DFT results

formula  system  method  remark  lg(k_rev/s⁻¹) at 300 °C, site-normalised, unit coverages
reaction HCOOH* → HCO* + OH* on Ru(0001) precovered with 1.9 (MeCp) per nm²  1.59 nm² cell  harmonic transition-state theory on r²SCAN+rVV10//rev-vdW-DF2  the same calculation in rev-vdW-DF2 missed its lab check on clean surfaces' barriers; an adsorbed state may be short-lived  2.9